CHf₂Si (P6₃/mmc), neutral hafnium vacancy (VHf), 32-atom supercell, referenced to the pure elements by HSE06 (remark: doubtful: it includes the strain energy of another functional's geometry) -> ΔEf 5.11 eV
AsBBa₂Pd₆ (C2/m), neutral palladium vacancy (VPd), 30-atom supercell, referenced to the pure elements by PET-MAD-S 1.6 (machine-learned potential) -> ΔEf 0.93 eV
RuGaF6 (R-3), neutral Ru vacancy, 32-atom cell, from the pure elements by SevenNet-l3i5 (machine-learned potential) -> ΔEf 2.65 eV
PdTaZn₂ (P4/mmm), neutral palladium vacancy (VPd), 32-atom supercell, referenced to the pure elements by MACE-MPA-0 (machine-learned potential) -> ΔEf 1.54 eV
S₃SeSnTi (P3m1), neutral sulfur vacancy (VS) (site 2 of 6), 36-atom supercell, referenced to the pure elements by r²SCAN+D3(BJ) -> ΔEf 1.98 eV
ordered Ga₀.₈₇₅Al₀.₁₂₅P (Cm), neutral lithium at an interstitial site (Liᵢ), 32-atom supercell, referenced to the pure elements by MACE-MPA-0+D3(BJ) (machine-learned potential) -> ΔEf -0.22 eV
AuN₂SbTi₄ (P6̄m2), neutral antimony vacancy (VSb), 32-atom supercell, referenced to the pure elements by optB86b-vdW (remark: doubtful: it includes the strain energy of another functional's geometry) -> ΔEf 0.63 eV
ordered Ta₀.₁₂₅Nb₀.₈₇₅As₀.₃₇₅P₀.₆₂₅ (C2), neutral arsenic vacancy (VAs) (next to 4 Nb and 2 Ta), 32-atom supercell, referenced to the pure elements by r2SCAN -> ΔEf 3.99 eV
Pb₇S₅SeTe (Cm), neutral sulfur vacancy (VS) (site 2 of 5), 42-atom supercell, referenced to the pure elements by HSE06 -> ΔEf 2.22 eV
TiPt3S8 (P-3m1), neutral S vacancy (site 2 of 4), 48-atom cell, from the pure elements by HSE06+D3(BJ) (remark: doubtful: it includes the strain energy of another functional's geometry) -> ΔEf 2.62 eV
Au₂Cu (P6̄2m), neutral nitrogen at an interstitial site (Nᵢ), Au-rich limit, 27-atom supercell by LDA (remark: doubtful: it includes the strain energy of another functional's geometry) -> ΔEf 1.66 eV
Ca₂NiPt₃Si₄ (P4̄m2), neutral silicon vacancy (VSi) (site 3 of 3), 30-atom supercell, referenced to the pure elements by MACE-MPA-0 (machine-learned potential) -> ΔEf 2.14 eV
Co₂Ga₂Sn (P3̄m1), neutral gallium-on-cobalt antisite defect (GaCo), 30-atom supercell, referenced to the pure elements by HSE06 (remark: doubtful: it includes the strain energy of another functional's geometry) -> ΔEf -0.36 eV
CsFeMo₂O₈ (P3̄), neutral native cesium interstitial (Csᵢ), 36-atom supercell, referenced to the pure elements by HSE06 (remark: not the ground state; doubtful: it includes the strain energy of another functional's geometry) -> ΔEf -0.77 eV
Zn2SSe (Pm), neutral S vacancy (site 4 of 4), 32-atom cell, from the pure elements by r2SCAN -> ΔEf 4.07 eV
NiPTa (Pnma), neutral tantalum vacancy (VTa), 24-atom supercell, referenced to the pure elements by SOGGA (remark: doubtful: it includes the strain energy of another functional's geometry) -> ΔEf 1.98 eV